compound & system & theory & remark & result \\
\hline
α-cristobalite SiO2(101) with 4.9 single silanols per nm² & band of the symmetric C-H stretch of CH3 bonded to O (3 modes per cell) at the reacting site after the step O-H* + Si(nPr)(OMe)3 → O-Si(OMe)3* + C3H8, 1.6 nm² cell & rev-vdW-DF2 & not checked against measurements; the product may have lower forms & integrated IR absorption intensity per cell, polarised along the surface normal 34 km/mol \\
otherwise H-covered Si(110) & band of the Si-H stretch of SiH bonded to three Si (mixed with the antisymmetric Ge-H stretch of GeH3 bonded to Ge; 2 modes per cell) at the reacting site after the step Ge2H6(g) → GeH3* + GeH3* (at two bonded surface atoms (bare Ge and bare Ge)), 1.3 nm² cell & PBEsol & not checked against measurements; the product may have lower forms; rough, from few k-points & IR band intensity per simulation cell (sum over both field directions parallel to the surface) 180 km/mol \\